Computed values

the •Si≡Si3 defect near the HfO₂/Si(001) interface (0.6 Å into the Si from interface 1, the upper (001) face of Si against HfO2, total charge 0, reaction: Si-H + H′2 → Si-H′ + HH′) was studied in r2SCAN+rVV10 (remark: one path at one site in one model; an end point may not be fully relaxed; more than one step, with one saddle converged; the same calculation in HSE06 missed its lab check), where its ΔETS relative to a lone neutral passivated DB and H₂ gas equals 2.36 eV. the •Ge≡Ge3 defect near the HfO₂/Ge(001) interface (0.7 Å into the Ge from interface 2, the lower (001) face of Ge against HfO2, total charge 0, reaction: Ge-H + H′2 → Ge-H′ + HH′) was studied in RPBE (remark: one path at one site in one model; an end point may not be fully relaxed; more than one step, with one saddle converged; not checked against measurements), where its ΔETS relative to a lone neutral passivated DB and H₂ gas equals 1.44 eV.